First-principles data

We ran DFT-r2SCAN on Al at the coincidence interface of Cu(111) with Mo(110) (one solute atom per 1.11 nm², matched at 10:8 surface cells, rotated by 5.3°, Mo strained by 0.3% and -1.7%) (remark: not checked against measurements; an idealized interface, with no sites tried inside the Mo; the conductor would break within itself first) and found that its FS segregation energy on the Mo side of the fracture (reference: substitutional solute in bulk Cu, negative = bound) is 0.35 eV. When a surface Al atom (bonded to 6 Ni and 2 Al, and to N of the adsorbate; 0.6 Å above the adsorbate-free surface's top heavy atom) beside intact adsorbed HfCp(NMe2)3 on clean NiAl(110) surface (adsorbate coverage of 1.08 per nm²) is calculated with PBEsol ΔSCF on r2SCAN+rVV10 geometries (remark: its lab check passed, but had no case like this), the Al 2p3/2 core-level shift with respect to the substrate line is 0.31 eV. We ran rev-vdW-DF2//r2SCAN+rVV10 on the reaction Cl* + H* → HCl(g) (recombinative desorption; both atoms leave one Si atom) with both atoms from the first of two neighbouring top atoms that aren't dimerised (SiH-Cl and SiH-H) on otherwise H-covered Si(001)-2×1, strained by +1.5% in its plane (2.44 nm² cell) (remark: r2SCAN+rVV10 missed its lab check on barriers) and found that its barrier height is 2.46 eV and its reverse barrier height with respect to the products in their adsorbed state is 0.45 eV. We ran PBE0-D3(BJ)//ωB97X-D3(BJ) on the gas-phase dissociative ionization e⁻ + BH2(NH2) → BH(NH2) + H⁺ + 2 e⁻ (remark: not checked against measurements) and found that its thermochemical reaction threshold ΔE(0 K) is 17.97 eV. When monoclinic β-Ga2O3 (C2/m) with 1.67% of the Ga atoms replaced by Ge (6.3×10²⁰ cm⁻³) (periodic supercell, dopant charge state q = 0, site next to 4 O, undoped r2SCAN cell parameters, site point group m, SOC not included) is calculated with LAK on r2SCAN geometries (remark: the same calculation in HSE06 missed its lab check; another form is close in energy, and other methods may prefer it), the theoretical Eg(charged) − Eg(neutral) for the undoped host with as many extra electrons in jellium is -0.003 eV, the optical bandgap increase of the undoped host with as many excess electrons in a homogeneous neutralizing background is 0.826 eV, the electron optical mass in the jellium-doped pure host at equal carrier density is 0.393 mₑ and the bare plasma frequency ωp of the dopant-free host with equally many electrons in jellium is 1.49 eV. We ran DFT (LDA) on an anatase TiO2 supercell of 8 formula units with 2 In substituting for Ti and 2 Cl for O (most stable configuration found, fully relaxed cell, monoclinic Cm, parent anatase axes with a ≤ b, monodomain, constant strain, T = 0 K) (remark: the same calculation in r2SCAN+rVV10 missed its lab check; the anatase cell is probably only metastable) and found that its smallest principal component of the static permittivity tensor is 12.3, its second-largest principal static dielectric constant is 17.7 and its largest principal static dielectric constant is 20.3. We ran ωB97X-D3(BJ) on the transition state of the gas-phase reaction HfCpCl3 + Si(OOH)(OSiH3)3 → Hf(OOSi(OSiH3)3)Cl3 + CpH (singlet path; second reactant: a molecular model of a hydroperoxide; surface modeled: silica) (remark: another of the model's groups binds in the highest saddle, which may lie too low) and found that its distance between the H and C atoms of the bond being made is 1.39 Å and its H–C Mayer bond order (forming bond) is 0.47. We ran DFT (LDA) on SrTiO3 with the perovskite structure ((111) film at +1% biaxial strain, space group Cc, pseudocubic axes a ≤ b ≤ c, single domain at 0 K and fixed strain) (remark: the same calculation in r2SCAN+rVV10 missed its lab check; a very soft mode makes the permittivity uncertain normal to the film; functionals disagree over twofold along one direction; functionals disagree on how polar it is; the cell is polar, so this may be a frozen ferroelectric's response; omits the quantum motion that keeps real SrTiO3 non-polar) and found that its average static dielectric constant is 910, its out-of-plane static κ is 1210, its static k-value in the a direction is 1160, its static dielectric tensor component εbb is 790 and its εc(0) is 790. We ran transition-state theory on r2SCAN-D4//PBE0-D3(BJ) on the gas-phase reaction MoF6 + H2 → MoHF5 + HF (remark: not checked against measurements) and found that its lg(k′/s⁻¹) at 200 °C and 100 Pa coreactant partial pressure, pseudo-first-order is -13.0, its lg(k′/s⁻¹) at 300 °C and 100 Pa coreactant partial pressure, pseudo-first-order is -10.0 and its lg(k′/s⁻¹) at 400 °C and 100 Pa coreactant partial pressure, pseudo-first-order is -7.8. When initially bare NiO(100), after replacing 0.7 O per nm² by 2 Cl each (A = 1.38 nm² per surface cell) is calculated with HSE06//r2SCAN+rVV10, the shift of the vacuum level from the unmodified surface, relative to the potential deep in the slab is 0.85 eV. We ran r2SCAN+rVV10 on the reaction SiH3CH3(g) + H* → SiH2CH3* + H2(g) (exchange with a surface group; the two bonds swap partners) at a surface Ge atom next to Ge on H-terminated Si(001)-(2×1) (lateral cell size 2.36 nm²) (remark: its k-points omit Γ, so the gap may be too wide) and found that its pre-reaction HOMO level of the slab relative to E_vac is -5.38 eV, its energy of the slab's lowest unoccupied state relative to the vacuum level before reaction is -3.39 eV and its slab HOMO energy vs. vacuum after reaction (any gas-phase product removed) is -5.25 eV. When an O atom (bonded to 2 In, 1 Ga and 1 Zn; 3.50 Å from the defect) at interstitial H (charge -1; as a hydroxyl; nearest metals Ga at 2.5 Å, Ga at 2.6 Å, In at 2.7 Å, In at 2.7 Å and In at 2.8 Å) in amorphous In-Ga-Zn oxide (In:Ga:Zn = 2:1:1) is calculated with DFT-r2SCAN (remark: such values missed their lab check; a learned potential made the glass; metals trap two of the electrons, and in HSE06 such forms are almost never as stable as charge +1; includes a lasting rearrangement of the glass), the NQCC C_Q for ¹⁷O is -2.94 MHz and the EFG asymmetry parameter η is 0.60. We ran r2SCAN+rVV10//rev-vdW-DF2 on SiBr3CH3_ads → SiBr2CH3_ads + Br_ads on silicon-terminated TaSi2(10-12) (remark: the same calculation in rev-vdW-DF2 missed its lab check) and found that its activation energy (Ea) relative to the adsorbed reactant state is 0.51 eV and its TS energy vs. gas-phase reactant is -0.02 eV. We ran r2SCAN-D4//ωB97X-D3(BJ) on the gas-phase bond fission of CHFClBr yielding CHFBr + Cl (remark: not checked against measurements) and found that its bond cleavage energy at 0 K is 3.31 eV. We ran HSE06-D3(BJ)//r2SCAN+rVV10 on the etch step (*O)2Si(CH3)2 + HF(g) + HF(g) → (*O)2SiF(CH3) + CH4(g) + HF(g) (HF replacing CH3, with a second HF as the proton's relay) on amorphous SiO2 with 4.1 Si-CH3 per nm² (at the Si that starts bonded to O at 1.64, O at 1.65, C at 1.84 and C at 1.85 Å, whose 1.85 Å bond breaks, 1.45 nm² cell) (remark: one patch of a glass that a learned potential made; one site of one small amorphous model) and found that its theoretical electronic gap of the starting thin slab model, counting surface states is 6.96 eV, its E_HOMO (slab, before reaction, vs. vacuum) is -7.94 eV, its slab LUMO energy vs. vacuum before the reaction step is -0.98 eV and its theoretical electronic gap of the thin slab model at the TS geometry, counting surface states is 7.38 eV. When Si3N4 (P63/m, No. 176) (β-Si3N4 type, pure shear stress on the (10-10) plane in the [-12-10] direction) is calculated with DFT-r2SCAN, the lowest phonon frequency at 26.2% shear strain (small-supercell wavevectors, translational modes excluded, negative if imaginary) is 4.09 THz. When bis(ethylcyclopentadienyl)ruthenium adsorbed on a full inhibitor layer of acetylacetone (enol) (bound by Hacac + OH* → C5H7O2* + H2O; 3.6 per nm²) on amorphous Al2O3 with 7.2 OH/nm² (slab cell with a surface area of 1.11 nm²) is calculated with optB88-vdW//r2SCAN+rVV10 (remark: not checked against measurements; crowded by its periodic images; one patch of a glass that a learned potential made; the slab has a lower form), the non-dissociative adsorption energy (negative if bound) is -0.96 eV. We ran r2SCAN+rVV10//rev-vdW-DF2 on CH2CH adsorbed on Rh(211) (remark: the same calculation in rev-vdW-DF2 missed its lab check; the slab's lower magnetic state isn't used) and found that its formation energy (reference species: CH4(g), H2(g)) is 1.38 eV. When the reaction CH2CH2I* + O* → CH2ICH* + OH* on Mo(110) is calculated with optB88-vdW//rev-vdW-DF2 (remark: the same calculation in rev-vdW-DF2 missed its lab check; only an estimate, as no saddle converged; a reactant or product has no intact minimum), the activation energy relative to the separately adsorbed reactants is 0.58 eV. When polar orthorhombic (Pca21) HfO2 with Te on 12.5% of the cation sites (stress-free, one quasi-random Hf28Te4O64 cell) is calculated with DFT-r2SCAN (remark: not checked against measurements), the theoretical electronic band gap (counting any defect levels) is 3.73 eV. When a vacuum-separated ZrO2 (011) slab containing 12 cation planes and constructed from the non-centrosymmetric orthorhombic structure (space group Pca2_1) (P along c, 1 F⁻ adsorbed on the P+ surface and 1 F substituting for O on the P− surface per 38 Å²) is calculated with r2SCAN+rVV10 (remark: not checked against measurements), the mean QTAIM charge of the cations in cation plane 7 from the surface at the positive end of the polarization is 2.68 e, the mean QTAIM charge of the cations in cation plane 8 from the surface at the positive end of the polarization is 2.68 e, the mean QTAIM charge of the cations in cation plane 9 from the surface at the positive end of the polarization is 2.68 e, the mean QTAIM charge of the cations in cation plane 10 from the surface at the positive end of the polarization is 2.68 e, the mean QTAIM charge of the cations in cation plane 11 from the surface at the positive end of the polarization is 2.70 e and the mean QTAIM charge of the cations in cation plane 12 from the surface at the positive end of the polarization is 2.63 e. When a Ru atom (in C8H10O2Ru; bonded to 6 C, and to 3 Al of the surface) of the adsorbed product of the step Ru(dmbd)(CO)3 → Ru(dmbd)(CO)2* + CO* (dmbd = 2,3-dimethylbutadiene) on clean Al(111) (adsorbate coverage of 0.91 per nm²) is calculated with r2SCAN ΔSCF on r2SCAN+rVV10 geometries (remark: not checked against measurements; the product may have lower forms; less sure for a transition metal in a compound), the core-level Ru 3d5/2 binding-energy shift (relative to Ru bonded to 7 C in gaseous Ru(dmbd)(CO)3, after adding the adsorbate-free surface's work function) is -2.23 eV, the initial-state part of the Ru 3d5/2 shift (relative to Ru bonded to 7 C in gaseous Ru(dmbd)(CO)3, after adding the adsorbate-free surface's work function) is 0.18 eV and the final-state (screening) part of the Ru 3d5/2 shift (relative to Ru bonded to 7 C in gaseous Ru(dmbd)(CO)3, after adding the adsorbate-free surface's work function) is -2.41 eV. We ran ωB97M-V//ωB97X-D3(BJ) on gaseous NbOBr2 (name: dibromooxoniobium) (remark: not checked against measurements) and found that its vertical IP is 8.94 eV, its first adiabatic ionization energy is 8.59 eV, its VEA is 2.05 eV, its adiabatic electron affinity (EA_a) is 2.34 eV and its vertical photodetachment energy of the anion is 2.57 eV. When the reaction of HF with GeH(OH)2–SiH3 (model compound for SiGe) that cleaves the Ge–Si linkage in aqueous solution (with 3 extra explicit water molecules and 1 M etchant, via an associative route) is calculated with r2SCAN-D4/SMD//B3LYP-D4 (remark: this method missed its lab check), the free energy of the pre-reaction complex with respect to the isolated reactants at 25 °C is 11.8 kJ/mol, the Gibbs energy change from the separated reactants to the first intermediate (adduct) at 25 °C is 45.3 kJ/mol, the ΔG_TS2 relative to the free reactants (Ge-Si breaking, T = 25 °C) is 146.3 kJ/mol, the G_rel of intermediate 2 after bond scission and attachment of a new group to the center (25 °C, reference: separated reactants) is 138.2 kJ/mol and the Gibbs free energy of the product complex relative to the separated reactants at 25 °C is -15.4 kJ/mol. We ran r2SCAN+rVV10 on aluminum-doped wurtzite Ga0.75Sc0.25N (50% of cation sites) (zero external stress, random alloy modelled by one Al24Sc12Ga12N48 SQS) (remark: not checked against measurements) and found that its electromechanical coupling factor kt² is 12.5 %. We ran r2SCAN+rVV10//rev-vdW-DF2 on Al(CH3CH(CH2)CH3)(N(CH3)2) adsorbed on Al-terminated γ-TiAl(110) (remark: the same calculation in rev-vdW-DF2 missed its lab check; the slab's lower magnetic state isn't used) and found that its energy of formation from Al(s), CH4(g), NH3(g) and H2(g) is 2.65 eV. When incoming O atom adsorbed on Ru(0001) with 7.5 O per nm² already on the surface (lateral cell area: 1.59 nm²) is calculated with optB88-vdW//rev-vdW-DF2 (remark: the same calculation in rev-vdW-DF2 missed its lab check on clean surfaces), the formation energy (reference species: H2O(g), H2(g)) is 0.06 eV. When MoO2Cl2 adsorbed on AlN(0001) surface terminated by NH2 on three quarters of the top Al and by NH3 on the remaining quarter (slab cell with a surface area of 1.00 nm²) is calculated with transition-state theory on optB88-vdW//r2SCAN+rVV10 (remark: not checked against measurements; includes a surface proton's move; the polar slab has an unscreened field), the Arrhenius E_des for intact molecular desorption at 250 °C is 0.67 eV, the decadic logarithm of the molecular desorption rate constant in s⁻¹ at 150 °C is 11.3 and the decadic logarithm of the molecular desorption rate constant in s⁻¹ at 250 °C is 12.9. When the decomposition of surface-bound HCO to surface-bound CO and hydrogen adatom on Ir(111) is calculated with rev-vdW-DF2 (remark: this method missed its lab check), the activation energy (Ea) relative to the adsorbed reactant state is 0.51 eV. We ran transition-state theory on r2SCAN+rVV10 on the reaction [C4H4N]* + Hf(NMe2)4 → NMe2* + [C4H4N]Hf(NMe2)3* (Hf(NMe2)4 = tetrakis(dimethylamido)hafnium) at a full inhibitor layer of pyrrole (bound by pyrrole → C4H4N* + ½ H2; 4.0 per nm²), less one molecule per cell, on bare Cu(111) (1.48 nm² cell, gas at 10 Pa) (remark: not checked against measurements; with estimated vibrations) and found that its log10(A / s⁻¹) for the reaction from the adsorbed state at 250 °C is 13.1 and its log10(k/s⁻¹) from the adsorbed state at 250 °C is 8.8. When the appearance of F⁺ from gaseous SnF4(OH2) under electron impact (co-products: SnF3(OH2) + 2 e⁻) is calculated with r2SCAN-D4//ωB97X-D3(BJ) (remark: not checked against measurements), the thermochemical reaction threshold ΔE(0 K) is 22.18 eV. When a free-standing 1.19 nm thick (111) film of W (Im-3m) (13 atomic layers, 300 K, current along [1-21]) is calculated with PBEsol + non-self-consistent spin-orbit coupling on rescaled r2SCAN geometries (remark: not checked against measurements), the conductance per unit width in the ballistic limit (Fermi energy shifted by -0.2 eV) is 6.31 G₀/nm, the conductance per unit width in the ballistic limit (Fermi energy shifted by -0.1 eV) is 5.77 G₀/nm, the conductance per unit width in the ballistic limit (Fermi energy shifted by +0.1 eV) is 6.15 G₀/nm and the conductance per unit width in the ballistic limit (Fermi energy shifted by +0.2 eV) is 4.90 G₀/nm.